Computed values

amorphous In2O3, O atom (neighbours In at 2.04 Å (which has 4 O), In at 2.10 Å (5 O), In at 2.10 Å (6 O); 2.86 Å from the defect) at an O vacancy holding one H (charge +1; as H on metal; the missing O was bonded to 4 In; nearest metals In at 2.0 Å, In at 2.3 Å, In at 2.4 Å, In at 2.8 Å and In at 4.0 Å)
functional: LAK ΔSCF on r2SCAN geometries
remark: not checked against measurements; a learned potential made the glass; without the cell's charged background, about 0.2 eV higher per unit of positive charge
O 1s core-level binding energy shift relative to the O average in the defect-free film: -0.05 eV

ZrO₂ on Si(001) with an interfacial SiO₂ layer, O atom (bonded to 2 Si at 1.65 to 1.66 Å with an angle of 144°; 6.9 Å from the defect's centre; 0.1 Å into the Si from the Si/SiO2 interface at the channel's upper face) at interstitial H (charge -1; 2.7 Å into the amorphous SiO2 from the SiO2/ZrO2 interface nearest the channel's upper face) in a stack
functional: r2SCAN ΔSCF on HSE06 geometries
remark: atoms' shifts narrowly missed their lab check; one small model of the interface
O 1s BE shift vs. the same atom without the defect: -0.05 eV

amorphous In-Ga oxide (In:Ga = 1:5), O atom (of a hydroxyl; neighbours Ga at 2.00 Å (which has 5 O), In at 2.17 Å (6 O), In at 2.43 Å (5 O); H at 0.981 Å; 0.98 Å from the defect) at an O vacancy holding two H (charge +2; as one H on metal and a hydroxyl; the missing O was bonded to 3 Ga; nearest metals Ga at 1.9 Å, Ga at 2.2 Å, Ga at 2.3 Å, In at 3.5 Å and Ga at 3.7 Å)
functional: r2SCAN ΔSCF
remark: a learned potential made the glass; without the cell's charged background, about 0.2 eV higher per unit of positive charge
O 1s core-level binding energy shift relative to the O average in the defect-free film: 1.37 eV

a-Ga-Zn-O (cation ratio Ga:Zn = 5:1), O atom (neighbours Ga at 1.78 Å (which has 4 O), Ga at 1.83 Å (6 O); 3.28 Å from the defect) at an O vacancy holding one H (charge +1; as H on metal; the missing O was bonded to 3 Ga; nearest metals Ga at 1.6 Å, Ga at 1.9 Å, Ga at 3.0 Å, Ga at 3.2 Å and Ga at 3.6 Å)
functional: LAK ΔSCF on r2SCAN geometries
remark: not checked against measurements; a learned potential made the glass; includes a lasting rearrangement of the glass; without the cell's charged background, about 0.2 eV higher per unit of positive charge
O 1s core-level binding energy shift relative to the O average in the defect-free film: -1.25 eV

amorphous In-Zn oxide (In:Zn = 1:3), random atom, defect-free
functional: LAK ΔSCF on r2SCAN geometries
remark: not checked against measurements; a learned potential made the glass
O 1s BE shift vs. the defect-free film's O mean (average of 56 sites): 0.06 eV
O 1s BE shift vs. the defect-free film's O mean (lowest of 56 sites): -0.66 eV
Eb(O 1s, highest of 56 sites) − Eb(O 1s, defect-free film mean): 0.62 eV
site-to-site variation (1σ) in the O 1s core-level shift across 56 sites: 0.29 eV
chemical shift of the O 1s binding energy with respect to its average in the defect-free film, averaged over the 13 O atoms bound to 2 In and 2 Zn: 0.08 eV
chemical shift of the O 1s binding energy with respect to its average in the defect-free film, averaged over the 4 O atoms bound to 3 In and 1 Zn: 0.12 eV

hydroxylated hexagonal La₂O₃(0001) (10.0 OH/nm²), O atom (bonded to C, and to La of the surface; accepting an H bond from O) of intact adsorbed acetylacetone (enol), coverage 0.83 per nm²
functional: HSE06 ΔSCF on r2SCAN+rVV10 geometries
remark: not checked against measurements; one of several forms of this termination; the surface is metastable, as it has a lower form; at best metastable, as a reacted form is lower; a bond of the surface opens; a little less sure, as it converged slowly
ΔBE(O 1s) relative to gas-phase acacH (O bonded to C): -2.83 eV

Si2N2O [Cmc21], Ge on Si's site, charge -2, atom: O with 1 Si at 1.60 Å and 1 Ge at 1.83 Å, 1.8 Å from the defect
functional: HSE06 ΔSCF on r2SCAN geometries
remark: such values missed their lab check; metastable, as the same atoms form a lower defect
O 1s binding energy shift with respect to the pristine bulk: -2.96 eV

amorphous InGaZnO₄ with an amorphous HfO₂ overlayer, O atom (bonded to 2 Ga at 1.91 to 2.02 Å and 2 In at 2.17 to 2.48 Å; 4.4 Å from the defect's centre; 4.4 Å into the amorphous InGaZnO4 from the interface) at an O vacancy (charge +2; 0.9 Å into the amorphous InGaZnO4 from the interface) in a stack
functional: HSE06 ΔSCF
remark: atoms' shifts narrowly missed their lab check; one small model of the interface; includes a wider rearrangement of the stack
ΔEB(O 1s) referenced to the average line position inside the a-InGaZnO₄ layer without the defect: 0.93 eV

amorphous multicomponent oxide with In, Ga and Zn cations in a mole ratio of 2:1:3, O atom (neighbours Zn at 1.98 Å (which has 4 O), Ga at 2.00 Å (5 O), Zn at 2.05 Å (4 O), In at 2.28 Å (6 O)), defect-free, quenched sample 6
functional: r2SCAN ΔSCF
remark: not checked against measurements; a learned potential made the glass
O 1s core-level binding energy shift relative to the O average in the defect-free film: 0.39 eV

AlN(0001) slab with a mixed top termination of 75% Al–NH₂ and 25% Al–NH₃, O atom (in CO2; bonded to C, and to Al of the surface) of reacted CO2 (turned into CH2NO2 (with NH2 from the slab, on Al)), coverage 1.00 per nm²
functional: HSE06 ΔSCF on r2SCAN+rVV10 geometries
remark: not checked against measurements; the slab has an unscreened polarization field; other products may be lower
O 1s BE shift (reference: O attached to C in CO₂ vapor): -5.35 eV

α-cristobalite SiO2(101) with 4.9 single silanols per nm², O atom (in C5CrO5; bonded to C; accepting an H bond from O; one of 4 alike) of the adsorbed product of the step Cr(CO)6 → Cr(CO)5* + CO, coverage 0.61 per nm²
functional: r2SCAN ΔSCF on r2SCAN+rVV10 geometries
remark: not checked against measurements; the product may have lower forms
O 1s BE shift (reference: O attached to C in Cr(CO)₆ vapor): -1.08 eV
O 1s binding-energy shift excluding final-state relaxation, relative to O bound to C in gaseous Cr(CO)₆: -0.38 eV
final-state effect on the O 1s core-electron binding energy shift from O bonded to C in gaseous Cr(CO)₆: -0.70 eV

TiN(001)/monoclinic HfO₂(010)/TiN(001) capacitor, O atom (bonded to 3 Hf at 2.02 to 2.26 Å; 2.4 Å from the defect's centre; 4.5 Å into the monoclinic HfO2(010) from the electrode's outer plane) at an O vacancy (4.4 Å into the monoclinic HfO2(010) from the electrode's outer plane) in a stack
functional: r2SCAN ΔSCF
remark: atoms' shifts narrowly missed their lab check; one small model of the interface; the stack has a lower, rebuilt form
O 1s BE shift vs. the same atom without the defect: 0.31 eV

clean Ru(0001), O atom (bonded to C, and to Ru of the surface; one of 4 alike) of intact adsorbed dicobalt hexacarbonyl tert-butylacetylene, coverage 0.63 per nm²
functional: PBEsol ΔSCF on r2SCAN+rVV10 geometries
remark: not checked against measurements; partly dissociated, with a bond stretched by over 18%
ΔEB(O 1s) + Φ(adsorbate-free surface), relative to gaseous Co2(CO)6(HC≡CtBu), O bonded to C: -3.47 eV

monoclinic-phase HfO₂(010) capacitor with W(110) electrodes and 5.6 excess O atoms per nm², O atom (bonded to 1 W at 2.10 Å and 2 Hf at 2.13 to 2.17 Å; 2.5 Å from the defect's centre; 2.2 Å into the monoclinic HfO2(010) from the electrode's outer plane) at an O vacancy (3.9 Å into the monoclinic HfO2(010) from the electrode's outer plane) in a stack
functional: r2SCAN ΔSCF
remark: atoms' shifts narrowly missed their lab check; one small model of the interface; includes a wider rearrangement of the stack; the shift's zero is unsure by a few tenths of an eV
O 1s binding energy shift referenced to the average in defect-free monoclinic HfO₂(010) at 3–5.5 Å from the metal: -1.00 eV

amorphous multicomponent oxide with In, Ga and Zn cations in a mole ratio of 3:1:1, O atom (neighbours Ga at 1.83 Å (which has 4 O), Zn at 1.96 Å (3 O), In at 2.09 Å (5 O); 2.73 Å from the defect) at interstitial H (charge -1; as H on metal; nearest metals Zn at 1.6 Å, In at 1.9 Å, In at 3.0 Å, In at 3.4 Å and In at 3.5 Å)
functional: LAK ΔSCF on r2SCAN geometries
remark: not checked against measurements; a learned potential made the glass; usually not the lowest form at this charge; without the cell's charged background, about 0.2 eV higher per unit of positive charge
O 1s core-level binding energy shift relative to the O average in the defect-free film: -0.31 eV

Hf₀.₅Zr₀.₅O₂ on Si(001) with an interfacial SiO₂ layer, O atom (bonded to 1 Si at 1.63 Å, 1 Hf at 2.07 Å and 1 Zr at 2.29 Å; 2.3 Å from the defect's centre; 0.3 Å into the amorphous SiO2 from the SiO2/Hf0.5Zr0.5O2 interface nearest the channel's lower face) at an O vacancy (charge 0; 0.1 Å into the amorphous SiO2 from the SiO2/Hf0.5Zr0.5O2 interface nearest the channel's lower face) in a stack
functional: r2SCAN ΔSCF on HSE06 geometries
remark: atoms' shifts narrowly missed their lab check; one small model of the interface
O 1s BE shift vs. the same atom without the defect: 0.10 eV

H/Si(110) (1 ML, one H on each top Si), O atom (in C5H3F6O2; bonded to C, and to Si of the surface; accepting an H bond from O) of reacted hexafluoroacetylacetone (enol) (turned into C5H3F6O2 (with H from the slab, on Si)), coverage 0.80 per nm²
functional: HSE06 ΔSCF on r2SCAN+rVV10 geometries
remark: not checked against measurements; other products may be lower
ΔEB(O 1s) vs. O bonded to C in gas-phase Hhfac: -2.06 eV

amorphous In-Ga-Zn oxide (In:Ga:Zn = 1:3:6), O atom (neighbours Ga at 1.82 Å (which has 4 O), Zn at 1.91 Å (4 O), In at 2.17 Å (5 O); 2.77 Å from the defect) at interstitial H (charge -1; as H on metal; nearest metals In at 1.8 Å, Zn at 1.9 Å, Zn at 2.5 Å, Zn at 3.0 Å and Zn at 3.0 Å)
functional: r2SCAN ΔSCF
remark: not checked against measurements; a learned potential made the glass; usually not the lowest form at this charge; without the cell's charged background, about 0.2 eV higher per unit of positive charge
O 1s core-level binding energy shift relative to the O average in the defect-free film: -0.38 eV

m-phase HfO₂(001) contacted on both sides by TaN(001), O atom (bonded to 2 Hf at 1.90 to 1.95 Å with an angle of 140°; 2.5 Å from the defect's centre; 2.7 Å into the monoclinic HfO2(001) from the electrode's outer plane) at an O vacancy (1.9 Å into the monoclinic HfO2(001) from the electrode's outer plane) in a stack
functional: PBEsol ΔSCF on r2SCAN geometries
remark: atoms' shifts narrowly missed their lab check; one small model of the interface; the stack has a lower, rebuilt form; atoms move off their sites; the shift's zero is unsure by a few tenths of an eV
O 1s binding energy shift referenced to the average in defect-free monoclinic HfO₂(001) at 3–5.5 Å from the metal: -1.04 eV
initial-state component of the O 1s CLS vs. the mean line in pristine m-HfO₂(001) at 3–5.5 Å from the metal: -0.84 eV
total minus initial-state O 1s binding-energy shift, both referenced to the average 3–5.5 Å from the metal in monoclinic HfO₂(001) without the defect: -0.20 eV

clean Rh(111), O atom (bonded to C; O-C 1.18 Å; one of 4 alike) of intact adsorbed dicobalt hexacarbonyl tert-butylacetylene, coverage 1.01 per nm²
functional: PBEsol ΔSCF on r2SCAN+rVV10 geometries
remark: not checked against measurements; partly dissociated, with a bond stretched by over 18%; at best metastable, as a reacted form is lower
ΔEB(O 1s) + Φ(adsorbate-free surface), relative to gaseous Co2(CO)6(HC≡CtBu), O bonded to C: -3.26 eV

amorphous In-Zn oxide (In:Zn = 1:2), O atom (neighbours Zn at 1.92 Å (which has 4 O), Zn at 1.97 Å (4 O), Zn at 1.99 Å (4 O), In at 2.22 Å (6 O); 3.55 Å from the defect) at an O vacancy (charge 0; the missing O was bonded to 4 Zn; nearest metals Zn at 1.6 Å, Zn at 1.7 Å, Zn at 1.8 Å, Zn at 2.4 Å and Zn at 3.4 Å)
functional: HSE06 ΔSCF on r2SCAN geometries
remark: not checked against measurements; a learned potential made the glass
O 1s core-level binding energy shift relative to the O average in the defect-free film: 0.14 eV

bilayer model 2 of a-SiO₂ on top of a-InGaZnO₄, O atom (bonded to 1 H at 0.98 Å and 1 Si at 1.66 Å with an angle of 115°; bonded to the added H; 0.4 Å into the amorphous InGaZnO4 from the interface) at an O vacancy with added 2 H (charge +4; 0.2 Å into the amorphous SiO2 from the interface) in a stack
functional: PBEsol ΔSCF on HSE06 geometries
remark: atoms' shifts narrowly missed their lab check; one small model of the interface; atoms move off their sites; the passivant doesn't stay bonded at the defect
O 1s BE shift vs. the same atom without the defect: 2.88 eV
initial-state component of the O 1s CLS vs. the same atom in the defect-free cell: 2.27 eV
final-state component of the O 1s CLS vs. the same atom in the defect-free cell: 0.61 eV

clean, dimerized Si₀.₅Ge₀.₅(100) with p(2x2) dimer buckling, O atom (bonded to C, and to Si of the surface) of intact adsorbed HCOOH, coverage 0.82 per nm²
functional: HSE06 ΔSCF on r2SCAN+rVV10 geometries
remark: not checked against measurements; one random arrangement of the alloy; less sure, as electrons probably drifted into a level that the hole pulls down
O 1s BE shift (reference: O attached to C in HCOOH vapor): -0.10 eV

orthorhombic Hf0.5Zr0.5O2(100) on amorphous SiO2, O atom (bonded to 1 Si at 1.66 Å, 1 Al at 1.84 Å and 1 Zr at 2.24 Å; bonded to the added Al; 0.1 Å into the orthorhombic Hf0.5Zr0.5O2 from the interface) at an O vacancy with 2 Al in place of Zr and Hf beside it (charge 0; 1.2 Å into the orthorhombic Hf0.5Zr0.5O2 from the interface) in a stack
functional: PBEsol ΔSCF on HSE06 geometries
remark: atoms' shifts narrowly missed their lab check; one small model of the interface; the alloy is an ordered stand-in
chemical shift of the O 1s line relative to its mean in defect-free orthorhombic Hf₀.₅Zr₀.₅O₂: 1.23 eV
initial-state ΔEB of O 1s relative to the mean line in orthorhombic Hf₀.₅Zr₀.₅O₂ without the defect: 0.31 eV
final-state relaxation contribution to the O 1s binding energy shift relative to the average for atoms inside pristine orthorhombic Hf₀.₅Zr₀.₅O₂: 0.92 eV

β-Ga₂O₃ [C2/m], lithium substituting for gallium paired with lithium substituting for gallium, charge 0, on the Ga site with 4 O at 1.84 to 1.87 Å, atom: O with 1 O at 1.50 Å, 2 Ga at 1.96 to 2.14 Å and 1 Li at 2.05 Å, 2.1 Å from the defect
functional: PBEsol ΔSCF on r2SCAN geometries
remark: such values missed their lab check; less sure, as charge may have moved towards the hole
O 1s core-level shift relative to the same site in the perfect crystal: 2.05 eV
ΔEB(O 1s) relative to the perfect-crystal O site average: 2.16 eV

SiO2 on the polar faces of 4H-SiC, O atom (bonded to 2 Si at 1.64 to 1.66 Å with an angle of 163°; 3.5 Å from the defect's centre; 1.0 Å into the amorphous SiO2 from the interface at the Si face (0001) of 4H-SiC) at an O vacancy with added F (charge +1; 0.9 Å into the amorphous SiO2 from the interface at the Si face (0001) of 4H-SiC) in a stack
functional: PBEsol ΔSCF on HSE06 geometries
remark: atoms' shifts narrowly missed their lab check; one small model of the interface
ΔEB(O 1s) referenced to the average line position inside the a-SiO₂ layer without the defect: -0.12 eV
initial-state component of the O 1s binding-energy shift, referenced to the average peak position inside the pristine a-SiO₂: 0.63 eV
final-state shift ΔEFS(O 1s) vs. the mean line inside a-SiO₂ without the defect: -0.75 eV

TaN(001)/a-Al₂O₃/TaN(001) (+4.8 O/nm²), O atom (bonded to 1 Si at 1.69 Å, 1 Al at 1.84 Å and 1 Ta at 2.23 Å; bonded to the added Si; 2.1 Å into the amorphous Al2O3 from the electrode's outer plane) at Si on Al's site (2.9 Å into the amorphous Al2O3 from the electrode's outer plane) in a stack
functional: PBEsol ΔSCF on r2SCAN geometries
remark: atoms' shifts narrowly missed their lab check; one small model of the interface; the stack has a lower, rebuilt form; the shift's zero is unsure by a few tenths of an eV
shift in the oxygen 1s core-electron binding energy from its mean between 3 and 5.5 Å from the metal in defect-free amorphous Al₂O₃: 0.55 eV
initial-state O 1s binding-energy shift with respect to the mean peak position 3–5.5 Å from the metal in amorphous Al₂O₃ without the defect: 1.08 eV
total minus initial-state O 1s binding-energy shift, both referenced to the average 3–5.5 Å from the metal in amorphous Al₂O₃ without the defect: -0.53 eV

monoclinic HfO₂ [P2₁/c], zirconium substituting for hafnium paired with lithium at an interstitial site, charge +1, atom: O with 1 Li at 1.81 Å, 2 Hf at 2.11 Å and 1 Zr at 2.18 Å, 1.8 Å from the defect
functional: PBEsol ΔSCF on r2SCAN geometries
remark: such values missed their lab check
O 1s core-level shift relative to the same site in the perfect crystal: 0.41 eV
ΔEB(O 1s) relative to the perfect-crystal O site average: 0.17 eV

SiO₂ on Si₀.₅Ge₀.₅(001) pseudomorphic to Si, O atom (bonded to 2 Si at 1.61 to 1.67 Å with an angle of 131°; 3.1 Å from the defect's centre; 1.5 Å into the amorphous SiO2 from the interface) at a Si dangling bond (backed by two Si and one Ge, a centre of the Pb family) (charge -1; 0.7 Å into the Si0.5Ge0.5 from the interface) in a stack
functional: PBEsol ΔSCF on HSE06 geometries
remark: atoms' shifts narrowly missed their lab check; one small model of the interface; the alloy is an ordered stand-in
O 1s BE shift vs. the same atom without the defect: -0.56 eV
initial-state component of the O 1s CLS vs. the same atom in the defect-free cell: -0.51 eV
final-state component of the O 1s CLS vs. the same atom in the defect-free cell: -0.05 eV

a-In-Ga-O (cation ratio In:Ga = 1:2), O atom (neighbours Ga at 1.81 Å (which has 4 O), Ga at 1.95 Å (5 O), In at 2.22 Å (6 O); 2.66 Å from the defect) at an O vacancy (charge 0; the missing O was bonded to 1 In and 3 Ga; nearest metals Ga at 1.6 Å, Ga at 1.7 Å, Ga at 2.3 Å, In at 2.7 Å and Ga at 3.2 Å)
functional: LAK ΔSCF on r2SCAN geometries
remark: not checked against measurements; a learned potential made the glass
O 1s core-level binding energy shift relative to the O average in the defect-free film: -0.13 eV

amorphous Al₂O₃ with an amorphous ZrO₂ overlayer, O atom (bonded to 3 Al at 1.78 to 1.84 Å; 3.4 Å from the defect's centre; 4.6 Å into the amorphous Al2O3 from the other interface) at an O vacancy (charge +2; 5.2 Å into the amorphous Al2O3 from the interface) in a stack
functional: PBEsol ΔSCF on HSE06 geometries
remark: atoms' shifts narrowly missed their lab check; one small model of the interface; includes a wider rearrangement of the stack; includes this model's interface dipole
ΔEB(O 1s) referenced to the average line position inside the a-ZrO₂ layer without the defect: 1.98 eV
initial-state component of the O 1s binding-energy shift, referenced to the average peak position inside the pristine a-ZrO₂: 0.76 eV
final-state shift ΔEFS(O 1s) vs. the mean line inside a-ZrO₂ without the defect: 1.22 eV

clean Pd(111), O atom (in O2; bonded to O, and to 2 Pd of the surface) of reacted O3 (split into O2 (on Pd) and O (on Pd)), coverage 0.95 per nm²
functional: RPBE ΔSCF on r2SCAN+rVV10 geometries
remark: not checked against measurements; other products may be lower
core-level O 1s binding-energy shift (relative to O bonded to 2 O in gaseous O3, after adding the adsorbate-free surface's work function): -10.77 eV